First-principles data

amorphous SiO₂ surface with Si-CH₃ species at an areal density of 4.1 nm⁻², C atom (in a molecule with no bond to the surface; bonded to H and 2 N; C-N 1.32 to 1.36 Å) of intact adsorbed 1,2,4-triazole, coverage = 0.69/nm2
functional: r2SCAN ΔSCF on r2SCAN+rVV10 geometries
remark: not checked against measurements; one small patch, and a learned potential made the glass
core-level C 1s binding-energy shift (relative to C bonded to H and 2 N in gaseous triazole, 1.32 and 1.36 Å from its heavy neighbours): -1.63 eV
initial-state part of the C 1s shift (relative to C bonded to H and 2 N in gaseous triazole, 1.32 and 1.36 Å from its heavy neighbours): -0.47 eV
final-state (screening) part of the C 1s shift (relative to C bonded to H and 2 N in gaseous triazole, 1.32 and 1.36 Å from its heavy neighbours): -1.16 eV